First-principles data

monoclinic Ni8IrTa2 in C2/m by HSE06 -> atomic volume 12.0 Å³/atom
BiInTeS2 in Pm by r2SCAN+D3(BJ) -> atomic volume 27.3 Å³/atom